First-principles data

We ran harmonic transition-state theory on optB88-vdW//rev-vdW-DF2 on CH3CH(CH3)OH* dissociation to CH3CH(CH3)O* + H* on PF3/Mo(110) with 3.6 PF3 species/nm² (1.12 nm² of surface per periodic cell) (remark: the same calculation in rev-vdW-DF2 missed its lab check on clean surfaces' barriers; any barrier to entering the layer is left out; may be too fast, as any rise to the separated fragments isn't counted) and found that its log10 of the reactive sticking coefficient at 300 °C, neglecting site blocking by the layer is 0.0.
We ran harmonic transition-state theory on RPBE//rev-vdW-DF2 on the surface reaction Ru(acac)3(ads) → Ru(acac)2(ads) + acac(ads) on Ru(10-15) at an initial Al coverage of 5.9 nm⁻² (1.69 nm² cell, acac: acetylacetonate) (remark: a lower path, on which other bonds change too, may exist; may be too fast, as any rise to the separated fragments isn't counted) and found that its reactive sticking coefficient at 300 °C (log10) is -25.8.
We ran harmonic transition-state theory on optB88-vdW//rev-vdW-DF2 on the elementary step BH2OC(CH3)(CHC(CH3)(O))(ads) → acac(ads) + BH2(ads) on the Ir(100) surface (acac: acetylacetonate) (remark: the same calculation in rev-vdW-DF2 missed its lab check on barriers; the barrier may be far too high, as the path may not begin at the reactant's lowest pose; a reactant or product has no intact minimum; further bonds break past the saddle) and found that its reactive sticking coefficient at 300 °C (log10) is 0.0.
We ran harmonic transition-state theory on RPBE//rev-vdW-DF2 on the surface reaction N2H4(ads) → 2 NH2(ads) on Rh(111) with 1.9 EtCp per nm² coadsorbed (1.57 nm² of surface per periodic cell) (remark: any barrier to entering the layer is left out) and found that its log10 of the reactive sticking coefficient at 300 °C, neglecting site blocking by the layer is -6.5.